First-principles data

Compound & Symmetry & Theory & Result & experimental value \\
\hline
PbNb$_{2}$CCl$_{2}$ & P$\bar{3}$m1, no. 164 & DFT (PBEsol) & density 6.75 g/cm³; density of states at the Fermi level 0.36 per eV per atom & - \\
elpasolite cesium sodium lanthanum bromide & - & r2SCAN+rVV10 & density 4.00 g/cm³; energy above the convex hull of competing phases 24 meV per atom; cohesive energy 3.69 eV/atom & Cs2NaLaBr6 (elpasolite): density = 3.93 g/cm³ (single crystal, Ce-doped) \\
Ca$_{3}$Cu$_{4}$Cd$_{4}$ intermetallic & I$\bar{4}$3m, no. 217 & r2SCAN meta-GGA & density 5.67 g/cm³; energy above the convex hull of competing phases 97 meV per atom; cohesive energy 2.54 eV/atom; density of states at the Fermi level 0.43 per eV per atom & - \\
sodium azanide & C2/c, no. 15 & r2SCAN+D3 & density 1.83 g/cm³ & NaNH2 (orthorhombic, Fddd): density = 1.39 g/cm³ \\
Rb$_{2}$SCl$_{6}$ & Fm$\bar{3}$m, no. 225 & r2SCAN+rVV10 & density 2.94 g/cm³; energy above the convex hull of competing phases -73 meV per atom; cohesive energy 2.68 eV/atom & - \\
Mo3NiB3 & Cmcm & r2SCAN meta-GGA & density 8.78 g/cm³; energy above the convex hull of competing phases -3 meV per atom; cohesive energy 6.24 eV/atom; density of states at the Fermi level 0.35 per eV per atom & - \\
trisodium niobate & C2/m, no. 12 & r2SCAN+rVV10 & density 3.93 g/cm³; energy above the convex hull of competing phases -113 meV per atom; cohesive energy 5.17 eV/atom & density = 3.84 g/cm³ (form A, monoclinic, X-ray density, Z = 8, X-ray powder diffraction) \\
Sr$_{4}$Cu$_{3}$Ga intermetallic & P$\bar{6}$m2, no. 187 & DFT (PBEsol) & density 4.11 g/cm³; density of states at the Fermi level 0.80 per eV per atom & - \\